B2 ruthenium aluminide by TM → DOS near EF (about ±0.4 eV) 0.768 states/eV per atom
BeZnSn2As4 (beryllium zinc tin arsenide) [I-4, #82] by DFT (r2SCAN) → computed smallest valence-to-conduction band gap at the same k-point 0.798 eV
CaMnCl6 [C2], sheet, 2 layers by DFT (r2SCAN) → net magnetization 0.38 μ_B/atom
Mg4RbP2As [P4/mmm, #123], V_Mg (q = 0), 32-atom cell, from the pure elements by hybrid DFT (HSE06) (remark: doubtful: it includes the strain energy of another functional's geometry) → defect formation energy 3.52 eV
CaLa3Pd12 intermetallic [P4/mmm, #123] by DFT (r2SCAN) → unit cell dimension a 4.182 Å, c-axis lattice parameter 16.70 Å
CoSi4 [I4/mmm], In substituting for Si, 1 in 20 by DFT (PBEsol) → DOS near EF (about ±0.4 eV) 0.288 states/eV per atom
silicon pyrophosphate [P21/c, #14], Bi_Si, 1 in 4 by r2SCAN+D3(BJ) → cell spin magnetic moment 1 μ_B, largest single-site spin moment (m_max) 0.194 μ_B
Y2CuGeBi [P63/mmc, #194], V_Y (q = 0), 30-atom cell by DFT (PBEsol) → DOS near EF (about ±0.4 eV) 0.416 states/eV per atom
LaPtSi2 (lanthanum platinum silicide) [Cmcm, #63] by DFT (r2SCAN) → unit cell dimension a 4.361 Å, unit-cell edge length b 16.92 Å, c-axis lattice parameter 4.268 Å
TiPo [P63/mmc], (10-10) surface, 9.7 Å film by DFT (PBEsol) → surface energy σ 0.67 J/m2
TaCo3Al2 [P4/mmm] by N12 → DOS near EF (about ±0.4 eV) 0.585 states/eV per atom
WIr3 intermetallic [Pmmn, #59] by r2SCAN+SOC (remark: doubtful: it includes the strain energy of another functional's geometry) → enthalpy of formation -0.33 eV per atom
SrH4O2Cl2 [C2/c, #15], Se_Cl, 1 in 8 by HSE06+D3(BJ) → computed maximum gap around the Fermi energy 3.380 eV, computed highest occupied to lowest unoccupied eigenvalue gap 1.831 eV, cell spin magnetic moment 1 μ_B, largest single-site spin moment (m_max) 0.507 μ_B
Ti2SiMoC4 [P3m1, #156], Pb_Si (site 1 of 2), 1 in 6 by vdW-DF2 → DOS near EF (about ±0.4 eV) 0.397 states/eV per atom
Hf3Se (hafnium selenide) [Cmcm, #63], Zr_Hf (15-fold site), 1 in 18 by optB88-vdW → DOS near EF (about ±0.4 eV) 0.646 states/eV per atom
WMnPd14 intermetallic [P4/mmm, #123] by HSE12 → DOS near EF (about ±0.4 eV) 0.518 states/eV per atom, spin polarization around the Fermi energy -13.15 %, largest single-site spin moment (m_max) 4.514 μ_B